Computed values

Calculations on YNi2Zn in P63/mmc with PBEsol yield a density of states within about 0.2 eV of the Fermi energy of 0.546 states/eV per atom, a Voigt–Reuss–Hill shear modulus of 43.32 GPa, a Young's modulus E in the Hill approximation of 113.4 GPa, a C11 of 189.3 GPa, a C12 of 98.19 GPa and a C13 of 57.14 GPa.

Calculations on L12 Pt3Ag with SCAN yield a density of states within about 0.2 eV of the Fermi energy of 0.745 states/eV per atom.

With HSE06, we obtain for Y2Zr2Ag in I4/mmm a density of states within about 0.2 eV of the Fermi energy of 1.083 states/eV per atom.

With r2SCAN, we obtain for V4MoAl in P4/mmm (at 6 GPa) a density of states within about 0.2 eV of the Fermi energy of 0.751 states/eV per atom.

With MS-PBEl, we obtain for ZrZnSn2 in P4/mmm (at 1.5 GPa) a density of states within about 0.2 eV of the Fermi energy of 0.514 states/eV per atom and a ⟨vF⟩ of 7.007 10⁵ m/s.

With PBEsol, we obtain for ScVB4 in P6/mmm a density of states within about 0.2 eV of the Fermi energy of 0.198 states/eV per atom, a Voigt–Reuss–Hill shear modulus of 246.0 GPa, a Young's modulus E in the Hill approximation of 552.4 GPa, a C11 of 622.4 GPa, a C12 of 68.30 GPa and a C13 of 99.26 GPa.

With HISS, we obtain for HfNiP in P-6m2 a density of states within about 0.2 eV of the Fermi energy of 0.407 states/eV per atom and a ⟨vF⟩ of 5.451 10⁵ m/s.

With MS0, we obtain for NaRhF6 in R-3 (-2.4% biaxial strain in the (0001) plane, other dimensions held) a density of states within about 0.2 eV of the Fermi energy of 0.611 states/eV per atom, a spin polarisation in the vicinity of the Fermi level of -100 % and a largest single-site spin moment (m_max) of 1.196 μ_B.

With PBEsol, we obtain for Nb2Mo4CuPt in Pmmm a density of states within about 0.2 eV of the Fermi energy of 1.064 states/eV per atom.

Calculations on Nb2Ag in Fmmm with HSE06 yield a density of states within about 0.2 eV of the Fermi energy of 0.543 states/eV per atom, a ⟨vF⟩ of 5.370 10⁵ m/s, a Voigt–Reuss–Hill shear modulus of 54.80 GPa, a Young's modulus E in the Hill approximation of 146.2 GPa, a Poisson's ratio νH in the Hill approximation of 0.334 and a longitudinal sound speed in the polycrystalline material of 4.881 km/s.

With LDA, we obtain for WMoRh2 in P4/mmm a density of states within about 0.2 eV of the Fermi energy of 0.473 states/eV per atom and a ⟨vF⟩ of 7.271 10⁵ m/s.

Calculations on Ti2Ir in I4/mcm with r2SCAN+SOC yield a density of states within about 0.2 eV of the Fermi energy of 1.081 states/eV per atom.

Calculations on MoIrPt in I4mm with LDA yield a density of states within about 0.2 eV of the Fermi energy of 0.738 states/eV per atom, a ⟨vF⟩ of 5.119 10⁵ m/s, an orientationally averaged unscreened plasma frequency of 6.789 eV, a bare in-plane plasma frequency ωp,ab of 7.841 eV, a ħω_p,c of 3.912 eV and a direction-averaged ρλ of 6.898 10⁻¹⁶ Ω m².

Calculations on ZrPdAl2 in Cmcm with MGGAC yield a density of states within about 0.2 eV of the Fermi energy of 0.373 states/eV per atom.

With HSE06, we obtain for Sr2Pd in I4/mmm a density of states within about 0.2 eV of the Fermi energy of 0.495 states/eV per atom, a ⟨vF⟩ of 5.492 10⁵ m/s, a Voigt–Reuss–Hill shear modulus of 11.69 GPa, a Young's modulus E in the Hill approximation of 29.81 GPa, a C11 of 57.13 GPa and a C12 of 6.80 GPa.

With optB88-vdW, we obtain for RhPt5 in C2/m (uniaxial strain ∥ [100]: +3.6%) a density of states within about 0.2 eV of the Fermi energy of 1.983 states/eV per atom, an E_strained − E_unstrained of 10.30 meV atom⁻¹ and a stress along the uniaxial loading direction (positive for tension) of 5.679 GPa.